Calculated properties

crystal & space group & system & observed & method & remark & result \\
\hline
Mo4Ta2C5 & P1 & - & - & DFT-HSE06 & doubtful: it includes the strain energy of another functional's geometry & ΔEf -0.2 eV per atom \\
tetragonal silver indium sulfide & - & - & a = 5.879, c = 11.203 Å (chalcopyrite) & DFT-HSE06 & - & lattice parameter a 5.915 angstrom; lattice parameter c 11.35 angstrom \\
GaV2C & R3m & (11-20) facet, film 5.8 angstroms in thickness & - & MACE-MPA-0 (machine-learned potential) & - & surface energy γ 2.6 J m-2 \\
AuPdV & I4mm & (110) facet, film 5.8 angstroms in thickness & - & HSEsol & - & theoretical band gap 0.0 eV \\
Zn2HgSe2Te & P3m1 & (11-20) facet, film 4.2 angstroms in thickness & - & DFT-r2SCAN & - & theoretical Eg (direct) 2.179 eV \\
AlNaSi & P4/nmm & (100) facet, film 6.2 angstroms in thickness & - & DFT-PBEsol & - & density of electronic states g(E) within roughly 0.2 eV on either side of the Fermi level 0.332 states/eV per atom \\
Ga6Rh4Y & P-6m2 & Co_Rh defect (10-fold site), substituted fraction x = 1/12 & - & DFT-HSE06 & doubtful: a missing or small moment may come from starting with too little spin, or none & substitution energy 2.0 eV \\
La4In3 & R-3 & - & - & DFT-r2SCAN & - & volume 31 A^3/atom \\
OsRb2F2Br4 & C2/m & vanadium substituting for Os, substituted fraction x = 1/4 & - & DFT-r2SCAN & - & net spin magnetisation per cell 7 Bohr magnetons; max. atomic spin moment ms 1.146 Bohr magnetons \\
Zr2BiNaO6 & C2/m & V_O× defect (3-fold site), 30-atom cell, μi = μi(pure element) & - & SevenNet-l3i5 (machine-learned potential) & - & E_f 4.4 eV \\
CrMo2NbN4 & P3m1 & vanadium substituting for Nb, substituted fraction x = 1/4 & - & GAM & - & density of electronic states g(E) within roughly 0.4 eV on either side of the Fermi level 0.567 states/eV per atom \\
gallium antimonide (GaSb) & - & Na_Ga defect, substituted fraction x = 1/16 & - & DFT-PBEsol & doubtful: the moment doesn't fit the electron count, so bands are partly filled on this k-mesh & net spin magnetisation per cell 0.889 Bohr magnetons; max. atomic spin moment ms 0.063 Bohr magnetons \\
Mo3Zr2Si4 & P21/c & - & - & DFT-PBEsol & without LO-TO splitting & highest phonon wavenumber at q = 0 (without LO–TO splitting) 439 cm⁻¹ \\
InCoIrSc & F-43m & In_Sc× defect, 32-atom simulation cell & - & r²SCAN-L & - & density of electronic states g(E) within roughly 0.4 eV on either side of the Fermi level 0.497 states/eV per atom \\
Ga2CoZr & Cmcm & Ga_Co× defect, 32-atom cell, μi = μi(pure element) & - & PET-OMat-S (machine-learned potential) & - & E_f 0.6 eV \\
TlSrSCl & R3m & - & - & GW (G0W0 from r²SCAN) & - & theoretical maximum gap around the Fermi energy 4.127 eV; theoretical energy of the lowest unoccupied state relative to the highest occupied state 4.127 eV \\
Ti5As2S & Pbam & (010) facet, film 15.1 angstroms in thickness & - & PET-MAD-S 1.6 (machine-learned potential) & - & surface energy γ 2.2 J m-2 \\
GaPd2Mg & P63/mmc & Pd_Ga× defect, 32-atom simulation cell & - & DFT-r2SCAN & - & density of electronic states g(E) within roughly 0.4 eV on either side of the Fermi level 0.373 states/eV per atom \\
TcUC2 & Pnma & (001) facet, film 16.4 angstroms in thickness & - & DFT-PBEsol & - & surface energy γ 3.0 J m-2 \\
dicobalt germanide (Co2Ge) & Pnma & - & - & DFT-PBEsol & - & density of electronic states g(E) within roughly 0.4 eV on either side of the Fermi level 1.112 states/eV per atom; spin polarisation near the Fermi level -15.32 %; max. atomic spin moment ms 0.524 Bohr magnetons \\
Cu6Sr2As5 & I4/mmm & Cu_As× defect (site 2 of 3), 26-atom simulation cell & - & DFT-HSE06 & - & density of electronic states g(E) within roughly 0.4 eV on either side of the Fermi level 0.199 states/eV per atom \\
SnSi3 & Pm & Pb_Sn defect (site 3 of 3), substituted fraction x = 1/6 & - & DFT-HSE06 & - & substitution energy 0.7 eV \\
IrFe4Cr & F-43m & - & - & DFT-r2SCAN & - & lattice parameter a 6.770 angstrom \\
Y2MgCa & P4/mmm & - & - & MACE-MPA-0 (machine-learned potential) & without LO-TO splitting & highest phonon wavenumber at q = 0 (without LO–TO splitting) 219 cm⁻¹ \\
B2 ruthenium monosilicide & - & vanadium substituting for Ru, substituted fraction x = 1/16 & - & r²SCAN+SOC & doubtful: it includes the strain energy of another functional's geometry & substitution energy 1.2 eV \\
PdIrHfSc & F-43m & (110) facet, film 4.6 angstroms in thickness & - & vdW-DF-C09 & - & density of electronic states g(E) within roughly 0.2 eV on either side of the Fermi level 0.729 states/eV per atom \\
MgCa4 & I4/m & V_Ca× defect, 25-atom simulation cell & - & DFT-PBEsol & - & density of electronic states g(E) within roughly 0.4 eV on either side of the Fermi level 1.173 states/eV per atom \\
InGaAsSb & P2221 & (110) surface, 17.3 Å film & - & DFT-PBEsol & - & theoretical Eg (direct) 0.393 eV \\
Cs2CdGeO4 & I-4 & - & - & DFT-r2SCAN & - & ΔEf -1.7 eV per atom \\
YSrO & C2/m & (110) facet, film 7.8 angstroms in thickness & - & HISS & - & electron work function 2.5 eV \\
InPdCa4 & C2/c & (100) facet, film 8.5 angstroms in thickness & - & DFT-r2SCAN & - & density of electronic states g(E) within roughly 0.2 eV on either side of the Fermi level 0.658 states/eV per atom \\
AuSc3O6 & P-1 & (100) facet, film 12.7 angstroms in thickness & - & DFT-HSE06 & - & theoretical band gap 3.7 eV \\